Relaxed structures from a DFT study of a Si vacancy near the interface of Al2O3 on 4H-SiC(0001)

They can include metastable forms and reference structures, such as a clean host or a free molecule. Learned potentials proposed many of the starting structures, and made any amorphous part.

A periodic cell (Al50C75H4O81Si74, charge -1, net moment 1 μB), relaxed in HSE06:
284
Lattice="11.0974 0 0 -0.4268 11.0892 0 0.2194 0.2714 24.2736" pbc="T T T"
C 8.205 0.765 0.134
C 10.352 3.077 0.245
C 7.33 3.708 0.241
C 4.31 4.394 0.156
C 6.527 6.628 0.174
C 0.507 8.216 0.18
C 8.749 8.891 0.23
C 5.686 9.574 0.183
C 0.106 0.085 0.316
C 5.186 1.468 0.326
C 3.509 7.455 0.254
C 2.251 2.299 0.359
C 1.323 5.228 0.386
C 9.495 5.967 0.435
Si 4.789 6.135 0.709
Si 6.508 0.231 0.808
Si 8.63 2.495 0.805
Si 5.615 3.226 0.85
Si 6.98 8.366 0.757
Si 0.49 1.837 0.898
Si 7.759 5.426 0.891
Si 1.757 7.013 0.857
Si 4.113 9.048 0.933
Si 9.038 10.661 0.882
Si 3.511 1.007 1.03
Si 2.665 4.027 1.003
Si 9.969 7.694 0.981
Si 0.93 9.885 0.974
Si 10.735 4.732 1.073
C 2.773 10.253 1.068
C 3.458 9.62 2.503
C 4.704 6.042 2.608
C 7.125 8.479 2.621
C 6.431 0.299 2.733
C 8.594 2.52 2.74
C 0.473 1.83 2.796
C 5.601 3.272 2.761
C 7.741 5.466 2.785
C 1.755 7.015 2.771
C 9.895 7.709 2.845
C 8.973 10.679 2.779
C 3.433 1.204 2.881
C 2.603 4.078 2.855
C 10.719 4.756 2.903
C 0.764 9.959 2.856
Si 1.728 0.592 3.437
Si 9.856 1.31 3.404
Si 6.881 2.028 3.371
Si 8.998 4.235 3.437
Si 6.038 5.001 3.389
Si 3.038 5.813 3.415
Si 8.173 7.182 3.41
Si 2.089 8.761 3.403
Si 7.268 10.173 3.385
Si 4.271 11.015 3.396
Si 3.896 2.867 3.464
Si 0.907 3.53 3.471
Si 0.069 6.494 3.464
Si 10.218 9.454 3.46
C 1.739 0.578 5.328
C 9.856 1.312 5.309
C 6.868 2.041 5.284
C 3.892 2.817 5.347
C 0.903 3.526 5.35
C 8.998 4.256 5.327
C 6.015 5.01 5.29
C 3.032 5.766 5.311
C 0.052 6.49 5.345
C 8.152 7.215 5.303
C 2.168 8.713 5.299
C 10.259 9.447 5.343
C 7.287 10.174 5.286
C 4.301 10.926 5.288
C 5.154 7.965 5.511
Si 6.436 0.315 5.912
Si 3.451 1.076 5.926
Si 0.465 1.801 5.949
Si 8.566 2.533 5.934
Si 5.605 3.288 5.931
Si 7.72 5.497 5.932
Si 4.735 6.223 5.937
Si 1.757 6.99 5.948
Si 9.853 7.719 5.944
Si 6.886 8.458 5.925
Si 3.861 9.217 5.927
Si 0.883 9.939 5.935
Si 8.987 10.678 5.935
Si 2.608 4.038 5.952
Si 10.711 4.759 5.951
C 6.432 0.315 7.802
C 3.454 1.068 7.814
C 0.468 1.797 7.832
C 8.56 2.538 7.825
C 5.606 3.289 7.82
C 2.604 4.029 7.838
C 10.707 4.757 7.836
C 7.726 5.505 7.816
C 4.737 6.232 7.836
C 1.751 6.973 7.836
C 9.854 7.721 7.821
C 6.869 8.456 7.824
C 3.87 9.205 7.834
C 0.894 9.925 7.823
C 8.991 10.68 7.82
Si 8.126 0.808 8.447
Si 5.166 1.559 8.429
Si 10.272 3.022 8.444
Si 10.71 11.153 8.444
Si 2.181 2.299 8.453
Si 7.304 3.797 8.469
Si 4.318 4.51 8.458
Si 1.318 5.247 8.472
Si 9.429 6.005 8.458
Si 6.45 6.728 8.463
Si 3.456 7.472 8.46
Si 0.464 8.199 8.46
Si 8.572 8.951 8.454
Si 5.586 9.683 8.463
Si 2.593 10.44 8.461
C 8.108 0.8 10.341
C 5.166 1.571 10.3
C 10.26 3.004 10.321
C 9.444 6.02 10.33
C 6.453 6.725 10.346
C 8.564 8.956 10.329
C 10.717 11.135 10.327
C 2.188 2.3 10.361
C 7.313 3.817 10.387
C 4.319 4.505 10.35
C 1.314 5.225 10.38
C 3.446 7.466 10.357
C 0.471 8.184 10.354
C 5.577 9.678 10.371
C 2.597 10.446 10.362
Si 0.464 1.781 10.905
Si 8.547 2.519 10.906
Si 5.612 3.282 10.934
Si 8.989 10.673 10.917
Si 6.394 0.318 10.982
Si 3.478 1.084 10.96
Si 2.615 4.021 10.955
Si 10.67 4.741 10.954
Si 7.77 5.567 11.047
Si 4.752 6.241 10.95
Si 1.741 6.943 10.972
Si 9.846 7.742 10.974
Si 6.864 8.442 11.007
Si 3.868 9.191 10.961
Si 0.898 9.902 10.964
H 0.491 1.737 12.379
H 4.721 6.216 12.441
O 10.538 4.658 12.534
O 6.179 0.392 12.617
O 3.621 1.169 12.633
O 8.436 2.439 12.565
O 5.6 3.191 12.606
O 2.775 4.026 12.634
O 1.823 6.897 12.63
O 9.736 7.911 12.625
O 6.899 8.313 12.604
O 3.76 9.286 12.61
O 0.894 9.705 12.607
O 9.066 10.74 12.55
O 7.961 5.748 12.67
Al 4.25 10.855 13.498
Al 4.009 2.894 13.56
Al 8.081 7.434 13.576
Al 6.896 2.324 13.736
Al 9.354 4.066 13.688
Al 2.022 8.492 13.673
Al 10.142 9.421 13.715
Al 9.557 1.028 13.769
Al 2.556 5.408 13.947
O 10.327 2.594 14.152
O 10.459 11.098 14.435
O 7.95 1.014 14.607
O 5.097 1.903 14.632
O 7.724 3.754 14.569
O 8.681 8.883 14.641
O 2.729 10.132 14.607
O 3.92 4.362 14.742
O 2.886 7.069 14.713
O 0.488 8.777 14.772
O 2.007 1.642 14.883
O 1.256 4.538 14.947
Al 1.085 11.009 14.868
Al 0.707 2.786 15.072
O 9.75 5.194 15.07
O 5.164 10.446 15.132
O 7.602 6.808 15.259
Al 7.905 5.117 15.722
Al 6.687 11.166 15.796
Al 0.135 5.487 15.964
Al 3.848 9.594 16.071
Al 4.715 1.355 16.261
Al 8.116 8.367 16.264
Al 4.429 4.365 16.431
Al 2.877 7.157 16.476
O 0.998 6.878 16.591
Al 0.402 8.604 16.602
O 0.602 10.637 16.62
O 10.986 2.406 16.657
O 6.214 4.33 16.719
O 4.555 7.999 16.769
O 6.374 1.355 16.877
O 2.334 8.867 16.865
O 7.415 10.029 16.907
O 3.483 11.085 17.045
O 9.72 8.441 17.135
O 4.039 2.749 17.166
O 8.806 5.055 17.316
O 3.245 5.518 17.251
Al 0.256 0.924 17.519
O 0.303 4.725 17.613
Al 6.849 2.906 17.65
Al 9.989 3.587 17.735
O 7.229 7.491 17.784
Al 1.933 10.432 17.881
O 8.524 2.569 17.976
Al 5.445 7.775 18.323
O 1.849 1.084 18.35
Al 1.849 5.173 18.381
Al 8.535 6.435 18.388
O 10.114 0.215 18.522
Al 3.254 2.105 18.621
O 0.624 8.973 18.596
Al 7.194 10.293 18.705
Al 9.959 8.92 18.932
O 5.603 9.541 18.886
O 2.317 3.563 19.174
O 10.496 2.77 19.295
O 6.213 3.36 19.326
Al 9.147 1.475 19.376
O 5.515 6.225 19.45
O 9.783 7.168 19.4
O 2.626 10.037 19.446
O 7.391 0.806 19.547
O 4.576 1.139 19.538
O 3.753 7.866 19.566
O 1.651 6.398 19.668
Al 1.985 8.299 19.672
O 8.354 9.367 19.654
Al 4.287 10.392 19.706
O 8.205 5.384 19.79
Al 6.563 4.957 19.98
Al 0.902 2.969 20.1
Al 5.94 1.992 20.438
Al 4.439 6.829 20.772
Al 9.413 6.229 20.931
O 1.372 1.527 21
O 10.449 9.654 21.083
O 9.576 1.067 21.175
O 0.673 4.274 21.218
Al 1.474 5.916 21.44
O 4.469 10.11 21.444
Al 11.168 0.323 21.527
O 4.382 2.675 21.53
O 1.737 8.508 21.483
Al 8.606 9.171 21.451
O 3.404 5.59 21.594
O 10.942 6.805 21.75
O 8.258 7.376 21.669
O 5.668 7.723 21.742
O 7.184 2.262 21.816
O 6.487 5.031 21.797
Al 2.901 1.604 21.99
O 7.244 10.245 21.982
O 9.243 4.65 22.064
Al 2.928 9.575 22.284
Al 8.245 0.845 22.383
Al 6.868 6.705 22.503
Al 0.084 8.483 22.452
Al 5.698 9.408 22.502
Al 7.678 3.872 22.56
Al 3.937 4.135 22.589
O 2.436 11.152 22.67
Al 10.86 4.256 22.77
O 9.416 9.086 23.124
O 11.291 0.414 23.195
O 2.601 2.887 23.188
O 1.239 5.326 23.247
O 3.744 8.303 23.19
H 5.328 1.743 23.508
H 9.762 6.295 23.621

A periodic cell (Al50C75H4O81Si74, charge -1, net moment 5 μB), relaxed in HSE06:
284
Lattice="11.0974 0 0 -0.4268 11.0892 0 0.2194 0.2714 24.2736" pbc="T T T"
Si 3.92 9.109 0.102
C 5.675 9.618 0.1
C 8.194 0.781 0.174
C 4.278 4.39 0.193
C 6.484 6.64 0.192
C 0.482 8.192 0.225
C 0.066 0.104 0.345
C 5.163 1.471 0.342
C 10.33 3.087 0.276
C 7.302 3.717 0.278
C 8.719 8.89 0.268
C 2.224 2.281 0.388
C 1.298 5.213 0.421
C 3.475 7.359 0.408
C 9.466 5.968 0.472
Si 6.91 8.395 0.742
Si 6.49 0.225 0.802
Si 8.606 2.501 0.835
Si 4.775 6.124 0.779
Si 0.459 1.842 0.936
Si 5.595 3.225 0.875
Si 7.722 5.439 0.908
Si 1.734 6.985 0.892
Si 9.007 10.666 0.917
Si 2.641 4.014 1.036
Si 9.93 7.69 1.021
Si 0.896 9.876 0.962
Si 3.501 1.005 1.051
Si 10.705 4.73 1.106
C 2.795 10.197 1.068
C 3.335 9.689 2.44
C 7.106 8.491 2.619
C 6.419 0.285 2.74
C 4.69 5.987 2.666
C 0.453 1.826 2.831
C 8.575 2.518 2.772
C 5.583 3.249 2.789
C 7.717 5.465 2.811
C 1.729 6.989 2.808
C 8.955 10.676 2.814
C 3.413 1.179 2.893
C 2.58 4.053 2.887
C 10.698 4.749 2.936
C 9.874 7.701 2.882
C 0.743 9.957 2.851
Si 9.835 1.305 3.432
Si 6.865 2.011 3.391
Si 6.028 4.971 3.429
Si 3.022 5.786 3.446
Si 8.142 7.185 3.426
Si 2.059 8.734 3.404
Si 7.253 10.163 3.403
Si 4.272 10.988 3.387
Si 1.705 0.582 3.454
Si 3.88 2.846 3.486
Si 0.885 3.521 3.502
Si 8.975 4.232 3.463
Si 0.043 6.483 3.499
Si 10.2 9.447 3.48
C 1.727 0.562 5.343
C 9.842 1.3 5.336
C 6.855 2.022 5.308
C 6.007 4.989 5.327
C 3.022 5.749 5.34
C 8.135 7.206 5.328
C 2.162 8.7 5.305
C 7.275 10.158 5.309
C 4.29 10.9 5.289
C 3.88 2.796 5.368
C 0.89 3.514 5.378
C 8.984 4.245 5.355
C 0.038 6.477 5.376
C 10.252 9.435 5.362
C 5.147 7.95 5.552
Si 6.425 0.295 5.93
Si 3.442 1.054 5.937
Si 3.853 9.2 5.946
Si 0.875 9.924 5.949
Si 0.452 1.786 5.967
Si 8.552 2.52 5.957
Si 5.594 3.267 5.956
Si 2.598 4.021 5.975
Si 10.698 4.745 5.976
Si 7.708 5.485 5.96
Si 4.726 6.203 5.967
Si 1.747 6.975 5.968
Si 9.84 7.708 5.966
Si 6.877 8.446 5.958
Si 8.976 10.665 5.955
C 6.423 0.295 7.824
C 3.449 1.047 7.827
C 0.461 1.779 7.848
C 5.598 3.27 7.845
C 7.718 5.489 7.845
C 9.847 7.706 7.845
C 0.89 9.908 7.838
C 8.984 10.663 7.841
C 8.551 2.521 7.85
C 2.6 4.012 7.86
C 10.7 4.741 7.858
C 4.732 6.215 7.867
C 1.747 6.959 7.857
C 6.864 8.442 7.86
C 3.866 9.188 7.855
Si 5.16 1.54 8.448
Si 8.121 0.79 8.468
Si 2.175 2.28 8.463
Si 10.267 3.005 8.46
Si 7.294 3.78 8.495
Si 4.314 4.491 8.484
Si 1.312 5.231 8.489
Si 9.423 5.987 8.48
Si 6.445 6.713 8.494
Si 3.453 7.458 8.486
Si 0.459 8.183 8.478
Si 8.567 8.936 8.482
Si 5.579 9.667 8.497
Si 2.588 10.419 8.476
Si 10.704 11.135 8.459
C 5.163 1.548 10.319
C 10.26 2.986 10.334
C 9.442 5.999 10.349
C 10.717 11.117 10.342
C 8.11 0.779 10.366
C 2.183 2.279 10.365
C 7.304 3.796 10.415
C 4.318 4.484 10.379
C 1.312 5.206 10.397
C 6.452 6.708 10.38
C 3.448 7.454 10.385
C 0.474 8.168 10.372
C 8.566 8.938 10.357
C 5.575 9.662 10.418
C 2.595 10.423 10.373
Si 0.463 1.763 10.917
Si 8.55 2.502 10.916
Si 8.995 10.654 10.944
Si 6.396 0.307 11.01
Si 3.469 1.059 10.958
Si 5.603 3.254 10.973
Si 2.61 3.996 10.967
Si 10.669 4.72 10.973
Si 4.749 6.222 10.976
Si 1.744 6.923 10.986
Si 9.852 7.719 10.986
Si 6.87 8.422 11.044
Si 3.863 9.181 11.005
Si 0.9 9.888 10.977
Si 7.77 5.545 11.071
H 0.494 1.721 12.391
H 4.713 6.194 12.468
O 3.592 1.138 12.619
O 8.451 2.43 12.575
O 5.583 3.128 12.649
O 2.76 3.986 12.642
O 10.533 4.62 12.552
O 1.85 6.875 12.642
O 9.768 7.875 12.635
O 6.928 8.291 12.641
O 0.912 9.705 12.624
O 9.103 10.718 12.579
O 6.207 0.418 12.652
O 7.97 5.717 12.693
O 3.732 9.293 12.662
Al 3.953 2.81 13.584
Al 8.111 7.394 13.603
Al 4.27 10.94 13.597
Al 6.93 2.257 13.703
Al 9.335 4.022 13.693
Al 2.114 8.481 13.656
Al 10.206 9.378 13.715
Al 9.594 0.976 13.822
Al 2.594 5.385 13.932
O 10.331 2.56 14.182
O 10.495 11.047 14.488
O 7.97 0.977 14.623
O 4.971 1.692 14.623
O 7.702 3.71 14.575
O 3.947 4.314 14.718
O 2.946 7.05 14.708
O 8.768 8.814 14.659
O 2.794 10.16 14.699
O 2.03 1.633 14.837
O 0.577 8.733 14.755
O 1.274 4.533 14.921
Al 1.136 10.992 14.871
Al 0.732 2.776 15.065
O 9.738 5.149 15.076
O 5.223 10.384 15.191
O 7.62 6.773 15.284
Al 7.88 5.065 15.746
Al 6.723 11.146 15.843
Al 0.139 5.489 15.91
Al 3.93 9.526 16.121
Al 4.697 1.272 16.321
Al 8.192 8.333 16.281
Al 4.437 4.305 16.409
Al 2.958 7.107 16.468
O 1.055 6.844 16.6
Al 0.491 8.591 16.555
O 0.724 10.571 16.634
O 11.087 2.36 16.666
O 4.633 7.928 16.74
O 6.194 4.238 16.774
O 6.352 1.32 16.889
O 7.505 9.99 16.896
O 3.913 2.703 17.044
O 2.409 8.8 16.951
O 9.841 8.446 17.139
O 3.263 5.47 17.218
O 8.77 5.027 17.334
O 3.638 10.936 17.264
Al 0.336 0.861 17.495
O 0.252 4.718 17.529
Al 9.966 3.555 17.665
O 8.558 2.487 17.832
Al 6.859 2.818 17.755
O 7.306 7.495 17.805
Al 1.993 10.349 18.019
Al 1.794 5.181 18.267
Al 5.496 7.74 18.314
O 1.902 0.985 18.386
Al 8.558 6.388 18.429
O 9.795 11.264 18.51
Al 3.153 2.203 18.556
O 0.753 9.017 18.706
Al 7.307 10.213 18.697
Al 10.043 8.885 18.927
O 5.661 9.51 18.864
O 2.207 3.611 19.09
O 4.519 1.401 19.338
Al 9.207 1.427 19.334
O 10.413 2.849 19.266
O 7.526 0.732 19.399
O 6.295 3.278 19.448
O 9.834 7.138 19.407
O 3.744 7.725 19.411
Al 4.492 10.743 19.414
O 5.59 6.212 19.464
O 1.583 6.31 19.617
Al 2.007 8.052 19.598
O 8.479 9.342 19.675
O 2.854 10.041 19.723
O 8.222 5.376 19.837
Al 6.587 4.905 20.031
Al 0.785 3.14 20.075
Al 5.828 1.878 20.634
Al 4.458 6.824 20.726
O 1.296 1.75 20.948
Al 9.38 6.244 20.98
O 9.687 1.073 21.14
O 5.05 11.121 21.108
O 0.614 4.39 21.234
O 10.58 9.67 21.199
O 1.826 8.241 21.419
Al 1.456 6.009 21.473
Al 8.69 9.206 21.483
Al 2.691 9.791 21.536
Al 0.238 0.371 21.59
O 4.317 2.697 21.568
O 3.399 5.626 21.593
O 8.206 7.426 21.662
O 5.541 7.877 21.72
O 6.45 5.101 21.837
O 10.893 6.83 21.807
Al 2.792 1.701 21.918
O 7.233 2.292 21.865
O 7.403 10.325 21.972
O 9.214 4.691 22.123
O 1.912 11.137 22.213
Al 5.698 9.824 22.277
Al 8.387 0.918 22.39
Al 6.766 6.847 22.495
Al 0.06 8.461 22.541
Al 7.646 3.919 22.598
Al 3.904 4.176 22.619
O 3.92 9.528 22.714
Al 10.836 4.293 22.801
O 2.564 2.874 23.223
O 9.429 9.052 23.176
O 11.072 0.565 23.259
O 1.238 5.337 23.277
H 5.31 1.755 23.524
H 9.731 6.303 23.659

A periodic cell (Al50C75H4O81Si74, charge -2, net moment 2 μB), relaxed in HSE06:
284
Lattice="11.0974 0 0 -0.4268 11.0892 0 0.2194 0.2714 24.2736" pbc="T T T"
Si 3.917 9.135 0.121
C 5.676 9.637 0.091
C 8.194 0.792 0.173
C 4.273 4.412 0.197
C 6.477 6.65 0.198
C 0.473 8.202 0.238
C 0.054 0.115 0.35
C 5.159 1.486 0.345
C 10.333 3.102 0.276
C 7.301 3.726 0.282
C 8.7 8.895 0.29
C 2.219 2.296 0.396
C 1.302 5.235 0.428
C 9.461 5.977 0.477
C 3.483 7.412 0.498
Si 6.488 0.238 0.804
Si 8.606 2.511 0.84
Si 4.773 6.141 0.822
Si 6.889 8.402 0.772
Si 0.455 1.852 0.942
Si 5.589 3.241 0.882
Si 7.716 5.449 0.92
Si 1.733 7.005 0.925
Si 8.997 10.672 0.931
Si 2.64 4.029 1.047
Si 9.917 7.697 1.042
Si 0.883 9.89 0.968
C 2.771 10.229 1.043
Si 3.496 1.022 1.058
Si 10.707 4.744 1.112
C 3.328 9.667 2.391
C 7.063 8.48 2.642
C 6.419 0.283 2.735
C 4.696 6.011 2.691
C 0.45 1.827 2.835
C 8.573 2.519 2.773
C 5.582 3.254 2.793
C 7.714 5.466 2.816
C 1.715 6.982 2.825
C 8.947 10.677 2.822
C 3.415 1.167 2.899
C 2.577 4.054 2.894
C 10.694 4.749 2.94
C 9.864 7.699 2.895
C 0.739 9.956 2.853
Si 9.831 1.303 3.435
Si 6.859 2.01 3.39
Si 6.019 4.988 3.441
Si 8.118 7.194 3.435
Si 2.06 8.728 3.4
Si 7.242 10.147 3.41
Si 4.277 10.962 3.378
Si 1.702 0.58 3.457
Si 3.882 2.843 3.49
Si 0.885 3.522 3.506
Si 8.969 4.234 3.465
Si 3.035 5.792 3.457
Si 0.034 6.482 3.51
Si 10.194 9.447 3.485
C 1.726 0.56 5.344
C 9.841 1.298 5.338
C 6.853 2.019 5.307
C 6.006 4.987 5.333
C 3.023 5.746 5.346
C 8.131 7.206 5.333
C 2.164 8.7 5.3
C 7.274 10.153 5.311
C 4.289 10.891 5.279
C 3.88 2.793 5.37
C 0.89 3.513 5.382
C 8.983 4.243 5.357
C 0.034 6.476 5.384
C 5.149 7.943 5.397
C 10.252 9.434 5.366
Si 6.422 0.286 5.92
Si 3.447 1.044 5.93
Si 4.741 6.258 5.932
Si 6.818 8.427 5.925
Si 3.897 9.153 5.906
Si 0.88 9.917 5.946
Si 0.452 1.784 5.965
Si 8.55 2.518 5.954
Si 5.594 3.271 5.953
Si 2.603 4.025 5.973
Si 10.696 4.744 5.976
Si 7.704 5.488 5.957
Si 1.751 6.974 5.961
Si 9.83 7.707 5.966
Si 8.968 10.658 5.953
C 6.422 0.292 7.821
C 3.45 1.043 7.824
C 0.462 1.776 7.848
C 8.551 2.518 7.85
C 5.598 3.267 7.845
C 7.719 5.487 7.846
C 9.847 7.705 7.848
C 6.864 8.44 7.849
C 3.866 9.185 7.84
C 0.891 9.905 7.837
C 8.984 10.66 7.842
C 2.6 4.008 7.861
C 10.7 4.738 7.86
C 4.732 6.213 7.856
C 1.748 6.958 7.855
Si 5.161 1.537 8.441
Si 8.118 0.785 8.461
Si 2.177 2.276 8.456
Si 10.267 3.002 8.455
Si 7.294 3.779 8.488
Si 4.317 4.497 8.471
Si 1.315 5.23 8.483
Si 9.422 5.986 8.476
Si 6.44 6.716 8.482
Si 3.46 7.458 8.471
Si 0.46 8.181 8.472
Si 8.557 8.931 8.473
Si 5.577 9.657 8.482
Si 2.596 10.409 8.463
Si 10.705 11.131 8.453
C 5.164 1.545 10.316
C 10.261 2.983 10.332
C 9.444 5.996 10.349
C 10.718 11.114 10.339
C 8.11 0.776 10.364
C 2.184 2.276 10.364
C 7.307 3.793 10.414
C 4.32 4.481 10.373
C 1.313 5.204 10.394
C 6.453 6.705 10.377
C 3.45 7.452 10.38
C 0.476 8.166 10.371
C 8.566 8.935 10.355
C 5.577 9.659 10.415
C 2.597 10.421 10.369
Si 0.464 1.76 10.911
Si 8.552 2.498 10.909
Si 8.995 10.649 10.936
Si 6.397 0.303 11.002
Si 3.471 1.055 10.951
Si 5.605 3.253 10.961
Si 2.614 3.994 10.957
Si 10.671 4.717 10.968
Si 4.749 6.219 10.967
Si 1.748 6.921 10.978
Si 9.853 7.717 10.979
Si 6.87 8.419 11.039
Si 3.865 9.178 10.994
Si 0.902 9.887 10.969
Si 7.771 5.543 11.065
H 0.491 1.716 12.387
O 10.539 4.615 12.549
H 4.708 6.188 12.461
O 6.21 0.421 12.649
O 3.597 1.138 12.618
O 8.456 2.424 12.573
O 5.589 3.128 12.642
O 2.765 3.983 12.637
O 1.851 6.872 12.639
O 9.77 7.872 12.633
O 6.931 8.285 12.639
O 0.913 9.708 12.622
O 9.105 10.713 12.576
O 7.977 5.708 12.692
O 3.732 9.292 12.657
Al 3.968 2.815 13.569
Al 8.115 7.388 13.596
Al 2.12 8.482 13.643
Al 4.27 10.937 13.586
Al 6.929 2.249 13.694
Al 9.333 4.021 13.682
Al 10.201 9.38 13.704
Al 9.593 0.977 13.813
Al 2.597 5.385 13.919
O 10.329 2.559 14.183
O 10.486 11.045 14.49
O 7.972 0.973 14.622
O 4.976 1.699 14.621
O 7.702 3.705 14.571
O 3.952 4.314 14.713
O 2.951 7.049 14.701
O 8.772 8.807 14.658
O 2.797 10.152 14.696
O 2.022 1.615 14.845
O 0.582 8.746 14.751
O 1.279 4.527 14.914
Al 1.129 10.973 14.865
Al 0.734 2.768 15.062
O 9.739 5.146 15.069
O 5.224 10.386 15.187
O 7.621 6.768 15.281
Al 7.885 5.059 15.74
Al 6.724 11.144 15.841
Al 0.142 5.484 15.899
Al 3.93 9.526 16.115
Al 4.696 1.271 16.315
Al 8.194 8.327 16.279
Al 4.439 4.298 16.405
Al 2.962 7.104 16.459
Al 0.492 8.59 16.547
O 1.055 6.845 16.58
O 0.725 10.563 16.635
O 11.092 2.362 16.668
O 4.638 7.93 16.731
O 6.193 4.23 16.775
O 6.351 1.317 16.888
O 7.508 9.985 16.892
O 3.911 2.699 17.045
O 2.411 8.792 16.956
O 9.845 8.44 17.137
O 3.265 5.467 17.209
O 8.773 5.026 17.328
O 3.632 10.936 17.252
Al 0.341 0.859 17.491
O 0.256 4.72 17.521
Al 9.97 3.557 17.666
O 8.56 2.492 17.832
Al 6.86 2.812 17.76
O 7.307 7.493 17.803
Al 1.997 10.346 18.018
Al 1.799 5.175 18.261
Al 5.492 7.739 18.315
O 1.904 0.977 18.389
Al 8.552 6.378 18.43
O 9.796 11.275 18.502
Al 3.152 2.198 18.558
O 0.757 9.013 18.711
Al 7.318 10.212 18.694
Al 10.051 8.859 18.926
O 5.669 9.512 18.865
O 2.205 3.608 19.086
O 4.517 1.395 19.34
Al 9.214 1.429 19.338
O 10.415 2.862 19.271
O 7.537 0.73 19.389
O 9.835 7.121 19.403
O 3.768 7.711 19.382
Al 4.502 10.74 19.434
O 6.291 3.273 19.451
O 5.602 6.205 19.463
O 1.59 6.313 19.598
Al 2.033 8.048 19.576
O 8.495 9.339 19.671
O 2.865 10.02 19.725
O 8.225 5.363 19.836
Al 6.591 4.898 20.041
Al 0.784 3.16 20.087
Al 5.82 1.886 20.649
Al 4.466 6.822 20.722
O 1.295 1.769 20.954
Al 9.377 6.241 20.984
O 9.697 1.069 21.136
O 5.058 11.135 21.117
O 0.621 4.422 21.234
O 10.586 9.661 21.221
O 1.871 8.185 21.401
Al 1.465 6.055 21.475
Al 8.686 9.207 21.485
Al 2.683 9.759 21.547
Al 0.255 0.368 21.597
O 4.313 2.698 21.57
O 3.407 5.626 21.585
O 8.199 7.426 21.653
O 5.539 7.878 21.716
O 6.456 5.103 21.84
O 10.883 6.847 21.811
Al 2.789 1.698 21.924
O 7.241 2.299 21.862
O 7.405 10.333 21.96
O 9.221 4.697 22.125
O 1.889 11.124 22.176
Al 5.7 9.838 22.297
Al 8.399 0.921 22.395
Al 6.761 6.853 22.507
Al 7.651 3.924 22.608
Al 3.897 4.184 22.63
Al 0.011 8.461 22.585
O 3.92 9.532 22.718
Al 10.848 4.318 22.808
O 2.563 2.874 23.225
O 9.403 9.047 23.189
O 11.065 0.57 23.26
O 1.249 5.362 23.279
H 5.304 1.768 23.527
H 9.722 6.312 23.664
